DFT results

| crystal | symmetry | case | method | remark | result |
|---|---|---|---|---|---|
| cubic Ba₂DyO₆Sb | Fm3̄m, no. 225 | point defect V_{Sb} | r2SCAN with HSE06 band edges | 4f levels left out | transition level above valence band (-4/-5) 2.56 eV; transition level below conduction band (-4/-5) 3.08 eV |
| trigonal F₆GaGeIn | P3m1, no. 156 | - | r2SCAN+rVV10 | - | volume 16 Å³ per atom |
| cubic H₆Li₂Pt | Fm3̄m, no. 225 | point defect Ptᵢ | r2SCAN with HSE06 band edges | further charges may be stable | unpaired electrons (charge -2) 0.00 |
| Li8PbO6 | R-3 | Cr on Li's site, site 18f at 0.02 0.37 0.88 | r2SCAN with HSE06 band edges | further charges may be stable | transition level above valence band (+1/0) 3.04 eV; transition level below conduction band (+1/0) 1.05 eV; transition level above valence band (0/-1) 3.24 eV; transition level below conduction band (0/-1) 0.84 eV; transition level above valence band (-1/-3) 3.93 eV; transition level below conduction band (-1/-3) 0.15 eV |
| orthorhombic B₁₄CaMg | Imma, no. 74 | point defect Al_{B}, 16j site at (0.16, 0.06, 0.84) | HSE06 | - | transition level above valence band (+1/0) 0.34 eV; transition level below conduction band (+1/0) 1.43 eV |
| orthorhombic Nb₂S₁₀Si | P2₁2₁2, no. 18 | - | HSE06 | - | computed layer band gap 1.14 eV |
| half-Heusler PtSnZr (100) | - | Pt termination above ZrSn, from the bulk band edges | r²SCAN | - | electron affinity 3.9 eV |
| monoclinic La₄N₂Se₃ | C2/c, no. 15 | point defect Dy_{La}, Wyckoff position 8f (0.16, 0.42, 0.57), at the chemical potential limit most favorable to the defect | r2SCAN+rVV10 with HSE06 band edges | further charges may be stable | formation energy with Fermi level in mid gap 0.41 eV |
| tetragonal BaNb₇O₉ (100) | P4/mmm, no. 123 | BaNb₂O₅ termination above Nb₅O₄ and, on the other side, Nb₅O₄ termination above BaNb₂O₅ | r²SCAN | - | mean surface energy 1.50 J/m²; mean tensile surface stress averaged over directions 3.0 N/m |
| monoclinic Cl₄NaOTa | C2, no. 5 | - | r2SCAN+rVV10 | - | nearest neighbours (Ta–O) 1.86 Å; nearest neighbours (Ta–Cl) 2.38 Å; nearest neighbours (Na–Cl) 3.00 Å |
| orthorhombic La₅P₂Si₂ | Cmce, no. 64 | neutral point defect V_{Si}, Si-rich | r2SCAN+rVV10 | - | formation energy 2.8 eV |
| Zn₀.₈₇₅Mg₀.₁₂₅SiN₂ | Pna2₁, no. 33 | disordered solid solution | r²SCAN | - | volume 10 Å³ per atom |
| K5AuP2 | P63/mmc | (10-11) surface, ending in K over K, K and KP | r2SCAN+rVV10 | - | surface energy 0.4 J/m² |
| trigonal ordered Ge₀.₅Si₀.₅O₂ (011̄1) | P3₁21, no. 152 | half a plane of GeO₂ termination above GeO₂ and Si | r²SCAN | - | outer atoms move out from slab middle (Ge) 0.36 Å |
| tetragonal HgRb₂SnTe₄ (101) | I4̄2m, no. 121 | half a plane of RbSn termination above Te | r2SCAN+rVV10 | - | outer atoms move out from slab middle (Rb) 0.22 Å; outer atoms move out from slab middle (Sn) -0.98 Å |
| orthorhombic Ag₂CaSe₄Si | I222, no. 23 | point defect V_{Se}, at the allowed chemical potentials that minimize its formation energy | r2SCAN+rVV10 with HSE06 band edges | further charges may be stable | formation energy with Fermi level in mid gap 1.21 eV |
| tetragonal BaBiFMg (100) | P4/nmm, no. 129 | BaBiFMg termination above BaBiFMg, from the bulk band edges | HSE06 | - | electron affinity 2.2 eV |
| YMn6Ge6 | P6/mmm | (0001) surface, ending in half a plane of Ge over Ge | r²SCAN | - | tensile surface stress averaged over directions 1.0 N/m |
| monoclinic BaIrO3 | C2/m | (100) surface, ending in Ba over O | r²SCAN | - | surface energy 0.8 J/m² |
| monoclinic AgO₃P (001) | P2₁/c, no. 14 | Ag termination above O, from the bulk band edges | HSE06 | - | ionization potential 7.9 eV |
| monoclinic BaO₅Si₂ (101̄) | C2/c, no. 15 | O (out of SiO) termination above Ba, half a plane of O, Si (out of SiO) and O | r²SCAN | - | filled surface states above valence top 1.81 eV; empty surface states below conduction bottom 3.53 eV; tensile surface stress averaged over directions 0.0 N/m |
| baddeleyite-type HfO₂ | - | Fᵢ-N_{O} | HSE06 | N_O–F_i(+3) can rearrange into a lower defect; the host may rearrange around N_O–F_i(+3); N_O–F_i(+2) can rearrange into a lower defect; the host may rearrange around N_O–F_i(+2); N_O–F_i can rearrange into a lower defect | transition level above valence band (+3/+2) 1.49 eV; transition level below conduction band (+3/+2) 4.20 eV |
| monoclinic ordered Sr₀.₅Ca₀.₅O₂ (100) | C2, no. 5 | half a plane of O termination above O | r²SCAN | - | filled surface states above valence top 0.84 eV; empty surface states below conduction bottom 0.42 eV; tensile surface stress averaged over directions 0.3 N/m |
| BaGa4Se7 | Pc | (010) surface, ending in half a plane of Se over BaGaSe, from the bulk band edges | r2SCAN+rVV10 | - | ionization potential 5.6 eV |
| HoPd2Sn | Fm-3m | (111) surface, ending in half a plane of Ho over Pd | r²SCAN | - | surface energy 1.4 J/m² |
| Cd4SeS3 | R3m | Se on Cd's site, site 3a at 0 0 0.5, in the growth that favours it most | r2SCAN+rVV10 with HSE06 band edges | further charges may be stable | formation energy with Fermi level in mid gap 1.81 eV |
| tetragonal FeNi₈ (110) | I4/mmm, no. 139 | 3 Ni termination above FeNi₂ | r²SCAN | - | moment within spheres of topmost atoms (Ni) 0.85 μB; moment within spheres of topmost atoms (Fe) 3.08 μB |
| monoclinic CuMg₂O₃ (201̄) | C2/m, no. 12 | O termination above Mg, from the bulk band edges | r²SCAN | - | electron affinity 3.1 eV |
| cubic Ba₂HfO₆Pt (100) | Fm3̄m, no. 225 | PtHfO₄ termination above Ba₂O₂, from the bulk band edges | HSE06 | - | ionization potential 6.4 eV |
| wadsleyite (Mg₂O₄Si) | Imma, no. 74 | (001) surface, half a plane of Mg₂O₈ termination above Mg | r²SCAN | - | outer atoms move out from slab middle (Mg) -0.21 Å |
| NaInGe2O6 | C2/c | (11-1) surface, ending in NaO over Ge | r²SCAN | - | surface energy 0.9 J/m² |
| monoclinic CdCu₂GeSe₃Te (001) | Cm, no. 8 | half a plane of Cu termination above 2 Se, from the bulk band edges | r2SCAN+rVV10 | - | ionization potential 4.9 eV |